Simulation summary

formula	space group	case	functional	remark	result
Ni2Co3Al5	No. 187	in the unit cell of Ru2Co3Al5	DFT-PBE	-	DOS within ~0.2 eV of EF 0.913 states/eV per atom; spin polarisation near the Fermi level -57.54 %; highest spin magnetic moment among all atomic sites 1.821 μB
Ge3C	R3m	-	DFT-r2SCAN	-	DOS within ~0.2 eV of EF 0.120 states/eV per atom
AlB3N2As2	No. 160	-	DFT (LDA)	-	DOS within ~0.2 eV of EF 0.068 states/eV per atom
Sn3Si	No. 160	-	optB88-vdW	doubtful	DOS within ~0.2 eV of EF 0.076 states/eV per atom